DFT results

crystal; symmetry; system; functional; shear modulus (Hill average) [GPa]; Young's modulus (Hill average) [GPa]; elastic constant C11 [GPa]; elastic constant C12 [GPa]; elastic constant C13 [GPa]; elastic constant C33 [GPa]
rhombohedral InGaAsBi; R3m, No. 160; at the lattice parameters of InGaAsSb; DFT-PBEsol; 22.44; 59.91; 95.90; 46.85; 39.09; 103.0